Calculated properties

Compound	Space group	Method	Bulk modulus B [GPa]
NbMoSi2	Imm2	PET-OMat-S (machine-learned potential)	175
tetragonal CsLiCdS$_{2}$	I$\bar{4}$m2	MACE-MPA-0+D3(BJ) (machine-learned potential)	24
trigonal YAgS$_{2}$	P$\bar{3}$m1	PBEsol	74
hexagonal Hf$_{2}$GeN	P6$_{3}$/mmc	PET-OMat-S (machine-learned potential)	164
Pd5Zn	Cmmm	PET-OMat-S (machine-learned potential)	153
monoclinic Sr$_{2}$TiPbO$_{6}$	C2/m	PBEsol	149
orthorhombic TaWPd$_{6}$	Cmmm	PBEsol	251
orthorhombic W$_{2}$RuPt	Pmmm	PBEsol	323